Calculated properties

Task: estimate the HSEsol result for the (311) surface of Ir2Si (Fm-3m) (11.8 Å film).
Answer: electronic density of states near the Fermi level (within about 0.2 eV) 0.486 states/eV per atom

Q: What does BLYP give for a neutral vacancy on the oxygen sublattice (V_O) in a sheet of ScOBr (24-atom simulation cell, with respect to the elemental phases) (remark: doubtful: it includes the strain energy of another functional's geometry)?
A: The E_form is 6.41 eV.

Q: What does LC-ωPBE give for indium incorporated on the vanadium sublattice (In_V) in CaV2O6 (C2/m, no. 12) (1 out of 6) (remark: doubtful)?
A: The theoretical largest Eg near the Fermi energy is 7.898 eV.

Task: estimate the r2SCAN result for Cd substituting for As in Cu3AsS4 (I-42m) (1 in 4).
Answer: unit-cell parameter a 5.262 Å, lattice parameter c 10.62 Å, ⟨dNN⟩ (dopant site, 4-fold coordination) 2.472 Å and change in average atomic volume 1.454 %